Tersoff (force field) run on zinc-blende SiGe (space group F-43m), -1% biaxial strain in the (001) plane finished: lowest optical phonon frequency at Γ (imaginary shown as negative) = 447.5 cm^-1
PET-OMAD-S (machine-learned potential) run on PtTaRu2 (space group Fm-3m) finished: lowest optical phonon frequency at Γ (imaginary shown as negative) = 112.2 cm^-1
rigid-ion Morse (force field) run on Mg2ZnO3 (space group P-3m1), +2% uniaxial strain along [0001] finished: lowest optical phonon frequency at Γ (imaginary shown as negative) = 149.9 cm^-1
vdW-DF-C09 run on CuAu-type In₀.₅Ga₀.₅As, +1.5% biaxial strain parallel to (001), zero out-of-plane strain finished: lowest optical phonon frequency at Γ (imaginary shown as negative) = 59.48 cm^-1
PBEsol+D3 run on 3C-SiC (space group F-43m), +1.5% biaxial strain in the (001) plane, other dimensions held finished: lowest optical phonon frequency at Γ (imaginary shown as negative) = 785.5 cm^-1
GGA-PBEsol run on IrAl2 (space group Fm-3m) finished: lowest optical phonon frequency at Γ (imaginary shown as negative) = 246.1 cm^-1
PET-MAD-S 1.6 (machine-learned potential) run on Ti₆CN₅ (space group P2/m) finished: lowest optical phonon frequency at Γ (imaginary shown as negative) = 179.5 cm^-1
PET-OMat-S (machine-learned potential) run on TiMoN₂ (space group P6̄m2) finished: lowest optical phonon frequency at Γ (imaginary shown as negative) = 205.8 cm^-1
GGA-PBE run on PtMg2 (space group Fm-3m), on the lattice of PtIn2 finished: lowest optical phonon frequency at Γ (imaginary shown as negative) = 155.2 cm^-1
PET-OMat-S (machine-learned potential) run on SnSi3 (space group P3m1), at 1 GPa finished: lowest optical phonon frequency at Γ (imaginary shown as negative) = 69.62 cm^-1
MACE-MPA-0 (machine-learned potential) run on HgTe (space group F4̄3m), -1.6% uniaxial strain parallel to [110] finished: lowest optical phonon frequency at Γ (imaginary shown as negative) = 95.63 cm^-1
PET-OMat-S (machine-learned potential) run on cubic CsPbF₃ (space group Pm3̄m) finished: lowest optical phonon frequency at Γ (imaginary shown as negative) = 25.35 cm^-1